Q: What does r²SCAN with HSE06 band edges give for a Zr vacancy defect in Sr$_7$ZrB$_6$O$_{18}$ [R-3, #148]?
A: The number of unpaired electrons (q = -3) is 1 and the number of unpaired electrons (q = -4) is 0.00.